At the r²SCAN+U level, Sr2Fe(BO3)2 (C2/m) shows a largest spin moment within a sphere of 3.48 μB.

According to r²SCAN, Ag2Lu (I4/mmm) has a mean Bader basin volume (Lu) of 15.1 Å³ and a mean Bader basin volume (Ag) of 22.6 Å³.

At the r²SCAN+rVV10 level, C14H14MnN10 (P-1) shows an electrons per atom (filled shells, H 1s) of 0.6 and a band centre from the valence band top (filled shells, H 1s) of -6.51 eV.

According to r²SCAN+rVV10, C9H11Br2NO5 (P-1) has a hole mass (at 5° from b) of 1.6 m_e, a hole mass (at 22° from [1−11]) of 17 m_e and a hole mass (at 21° from [10−1]) of 22 m_e.